Simulation summary

Formula & Symmetry & Functional & Largest long-lived d-shell local moment in the paramagnetic state [μ_B] & Maximum instantaneous local moment of a d shell [μ_B] & m*/m_band \\
\hline
monoclinic Pd2Ge2TeSe & No. 4 & PBEsol+DMFT & 0.000 & 0.832 & 1.014 \\